Computed values

Calculations on CH₂NH on Al-terminated Ni₂Al₃(10-11) with rev-vdW-DF2 yield a change in zero-point energy upon adsorption of 0.06 eV, a q_Bader(ads) of -1.55 e, an adsorbate-induced work function change, one adsorbate per 1.21 nm² of -0.18 eV and a highest-frequency harmonic mode of the adsorbate of 3318 cm^-1.